First-principles data

When an N dangling bond (backed by two Ga and one Al) with S in place of the N (charge 0; 0.6 Å into the Al0.25Ga0.75N from the interface at the N face (000-1) of Al0.25Ga0.75N; nearest its centre are S at 0.0 Å, Al at 2.2 Å and Ga at 2.3 Å) in a stack of Al$_{0.25}$Ga$_{0.75}$N(0001) with an overlayer of Al$_{2}$O$_{3}$ is calculated with PBEsol on HSE06 geometries (remark: atoms' shifts narrowly missed their lab check; one small model of the interface; the glass has partly ordered), the initial-state Al 2p XPS shift produced by the defect at a single atomic site 2.2 Å from its center is 0.14 eV, the mean defect-induced chemical shift of the gallium 2p binding energy (initial state, 2 atoms at 2.3 Å from the defect centre) is 0.22 eV, the initial-state O 1s XPS shift produced by the defect at a single atomic site 2.9 Å from its center is -0.20 eV, the initial-state O 1s XPS shift produced by the defect at a single atomic site 3.0 Å from its center is -0.16 eV, the mean defect-induced chemical shift of the nitrogen 1s binding energy (initial state, 4 atoms at 3.2 Å from the defect centre) is 0.00 eV and the initial-state O 1s XPS shift produced by the defect at a single atomic site 3.2 Å from its center is -0.10 eV.